Simulation summary

Within harmonic transition-state theory on optB88-vdW//rev-vdW-DF2, the reaction iPr-amd* → CH3CH(CH2)NC(CH3)NCH(CH3)CH3* + H* on Co(0001) (iPr-amd: N,N'-diisopropylacetamidinate) (remark: the same calculation in rev-vdW-DF2 missed its lab check on barriers) is found to have a log10(kf/s⁻¹) at 200 °C of 3.7, a log10(kf/s⁻¹) at 300 °C of 5.1, a log10(kf/s⁻¹) at 400 °C of 6.2 and a log₁₀(k_−1/s⁻¹), reverse step, per site with θ = 1 for each reacting adsorbate, T = 300 °C of 5.0.

Within HSE06, H on O's site in ZnInGaO4 [R3m] (on the 3a site with 1 Ga + 3 Zn neighbours at a mean 1.98 Å) (remark: a further charge may be stable; this method missed its lab check) is found to have a highest stable charge q of 1 e and a lower end of the stable charge-state range of 0.00 e.

the reaction chd* → cyclo[CH2CHCHCHCHCH]* + H* on Ru(0001) precovered with 1.9 (EtCp) per nm² (1.59 nm² cell, chd: 1,3-cyclohexadiene) was studied in r2SCAN+rVV10//rev-vdW-DF2 (remark: the same calculation in rev-vdW-DF2 missed its lab check on clean surfaces' barriers), where its forward activation barrier from the adsorbed reactant equals 0.25 eV.

Within transition-state theory on r2SCAN+rVV10, the reaction [C5H7O2]* + HfCl4 → Cl* + [C5H7O2]HfCl3* at a full inhibitor layer of acetylacetone (enol) (bound by Hacac + OH* → C5H7O2* + H2O; 3.3 per nm²) on a-HfO2 with an OH site density of 6.7 sites/nm² (in-plane cell area 1.19 nm², pressure of the gas 10 Pa) (remark: not checked against measurements; from a constrained structure, not a true saddle; in the adsorbed product the ligand only bridges to the surface; one patch of a glass that a learned potential made; the top may be a constrained point on the way into the layer; with estimated vibrations) is found to have a log10(k_rev/s⁻¹) at 250 °C of 0.3.

Tris(acetylacetonato)ruthenium adsorbed on a full inhibitor layer of bis(dimethylamino)dimethylsilane (bound by SiMe2(NMe2)2 + H* → SiC4H12N* + C2H7N; 2.1 per nm²) on a-SiO2 with an OH site density of 4.1 sites/nm² (1.45 nm² surface unit cell) was studied in r2SCAN+rVV10 (remark: not checked against measurements; crowded by its periodic images; one patch of a glass that a learned potential made; the slab has a lower form), where its E_ads of the molecule (negative = bound) equals -0.90 eV.

Within PBEsol with a finer k-mesh on r2SCAN+rVV10 geometries, a w-AlN(0001) capacitor (Rh(111) electrodes, shorted, V = 0) (8-cation-layer film, fcc Rh electrodes strained to the film's lattice, monodomain, sharp interfaces) (remark: the same calculation in HSE06 missed its lab check) is found to have a Schottky barrier for electrons ΦBn (P away from the contact) of 2.85 eV, a conduction-band offset from the electrode Fermi level (P toward the interface) of 2.79 eV, an EF − EV at the interface that the polarisation points away from of 1.37 eV and a p-type Schottky barrier with polarisation pointing towards the interface of 1.43 eV.

Within optB88-vdW//r2SCAN+rVV10, the reaction SiMe2(NMe2)2 → SiMe2(NMe2)* + NMe2* (SiMe2(NMe2)2 = bis(dimethylamino)dimethylsilane) on hydroxylated m-ZrO2(-111) with 4.5 × 10¹⁴ bridging OH/cm² (1.33 nm² surface unit cell) (remark: r2SCAN+rVV10 missed its lab check on barriers; a lower path may exist) is found to have a ΔETS (vs. separated reactants) of 0.13 eV.

Interstitial Ta in β-Si3N4 [P63/m] was studied in DD-RSH-CAM (remark: a lower state may be missing; a charge may not be stable; the carriers may be the host's own; this method missed its lab check), where its highest stable charge q equals 4 e.

Within r²SCAN, a vanadium interstitial in VSi2 [P6_222] (remark: this method missed its lab check on diffusion in compounds) is found to have a migration energy along the c axis of 1.23 eV and a c-axis diffusion activation energy Q, E_f + Em, stoichiometric composition at 300 °C of 6.94 eV.

In_i in diamond cubic Si (lowest-energy structure on the migration pathway) was studied in PBEsol (remark: a rival form or path lies close; the same calculation in r2SCAN missed its lab check), where its relaxation volume at charge +1, Fermi level at the top of the valence band equals 19.5 Å3 and its charge-state +1 relaxation volume, Fermi level pinned to the conduction band edge equals 16.5 Å3.

Within PBEsol (partly with r2SCAN force constants) + T-matrix and Boltzmann transport, Sn on Al's site in wurtzite AlN [P63mc] (charge -1, no free-carrier scattering, 1e20 defects/cm³, 300 K, relaxation-time approximation) (remark: the same calculation in r2SCAN missed its lab check on dopants that give free carriers; the defect's scattering is probably a little low) is found to have a ν at 50% cumulative κL of 6.5 THz and a phonon MFP at 50% thermal conductivity accumulation of 42 nm.

HfI4 adsorbed on a full inhibitor layer of (dimethylamino)trimethylsilane (bound by SiMe3(NMe2) → SiC5H14N* + ½ H2; 2.0 per nm²) on bare W(110) slab (1.48 nm² surface unit cell) was studied in transition-state theory on optB88-vdW//r2SCAN+rVV10 (remark: not checked against measurements; it binds more strongly between the inhibitors; with estimated vibrations), where its log10 of the rate constant for non-dissociative desorption in s⁻¹ at 150 °C equals 11.6 and its log10 of the rate constant for non-dissociative desorption in s⁻¹ at 250 °C equals 12.8.